Task: estimate the EAM (force field) result for Ag5Cu3 [I4mm] (-3% uniaxial strain along [100]).
Answer: mean atomic volume 15 Å³/atom